Crystal, Case, Theory, Remark, Result
"Si(100)-(2×1), with one Cl on each dimer atom", "etch step (*Ge)2(*GeCl)SiCl + HCl(g) → (*Ge)(*GeCl)SiCl2 + *GeH (HCl breaking the Si-Ge back bond; Ge in place of three of the site's Si neighbours), 1.18 nm² cell", transition-state theory on HSE06-D3(BJ)//r2SCAN+rVV10, r2SCAN+rVV10 missed its lab check on barriers; a higher saddle may lie on the way, log10 of the elementary-step rate per free surface site in s⁻¹ from the gas at p = 1 Torr and T = 25 °C -24.0; log10 of the elementary-step rate per free surface site in s⁻¹ from the gas at p = 1 Torr and T = 250 °C -12.5; log10 of the elementary-step rate per free surface site in s⁻¹ from the gas at p = 1 Torr and T = 600 °C -6.2; common logarithm of the rate coefficient in s⁻¹ for crossing the barrier from the adsorbed state at 25 °C -18.0; common logarithm of the rate coefficient in s⁻¹ for crossing the barrier from the adsorbed state at 250 °C -5.5
hydroxylated α-cristobalite SiO₂(101) surface with a single-silanol density of 4.9 OH/nm², "etch step (*CH2)2(*O)SiF + CH3F(g) → (*CH2)(*O)SiF2 + *CH2(CH3) (CH3F breaking the Si-C back bond; CH2 in place of two of the site's O neighbours), 1.63 nm^2 surface supercell", transition-state theory on HSE06-D3(BJ)//r2SCAN+rVV10, r2SCAN+rVV10 missed its lab check on barriers, "log10 of the gas-surface reaction rate per open site in s⁻¹ at 1 Torr and 25 °C, gas phase as the initial state -53.6; log10 of the gas-surface reaction rate per open site in s⁻¹ at 1 Torr and 250 °C, gas phase as the initial state -29.8; log10 of the gas-surface reaction rate per open site in s⁻¹ at 1 Torr and 600 °C, gas phase as the initial state -16.9; log10 of the unimolecular rate constant in s⁻¹ at 25 °C, adsorbed state to transition state -50.0; log10 of the unimolecular rate constant in s⁻¹ at 250 °C, adsorbed state to transition state -23.7; log10 of the unimolecular rate constant in s⁻¹ at 600 °C, adsorbed state to transition state -9.6"